Computed values

PET-OMat-S (machine-learned potential) run on Ag₄Au₅Zn₄ (space group P1̄, #2), neutral Au-on-Ag antisite (Au(Ag)), 26-atom host supercell, chemical potentials taken from the elemental phases finished: formation enthalpy = -0.15 eV
optB88-vdW run on Fe2P2O7 (space group C2/m), (010) surface, 12.0 Å film (remark: doubtful: it includes the strain energy of another functional's geometry) finished: surface energy per unit area = 0.73 J/m2
optB88-vdW run on Co₃Fe₂MnNi₆ (space group P2/m, #10), neutral Fe-on-Co antisite (Fe(Co)) (next to 4 Co, 2 Fe, 2 Mn and 4 Ni), 24-atom supercell finished: density of electronic states g(E) within roughly 0.4 eV on either side of the Fermi level = 1.101 states/eV per atom, spin polarization around the Fermi energy = -7.36 %, M_tot per cell = 31.31 Bohr magnetons, highest spin moment of any atom = 2.683 Bohr magnetons
r²SCAN run on Co₂InNb₂ (101) surface (space group P4/mbm, #127), slab thickness = 7.0 Å finished: calculated energy gap = 0.00 eV